{"formula": "gaseous Cr(C2Me2)(CO)4", "case": "name: (2-butyne)tetracarbonylchromium", "xc": "ωB97X-D3(BJ)", "center-to-ligand d_min(Cr–C) [Å]": 1.872, "maximum centre-to-ligand Cr–C distance [Å]": 1.963, "smallest angle between two Cr–C bonds at the same Cr atom [°]": 86, "widest C–Cr–C angle [°]": 166, "smallest C-Cr-C2Me2 angle [degrees]": 97, "largest C-Cr-C2Me2 angle [degrees]": 129}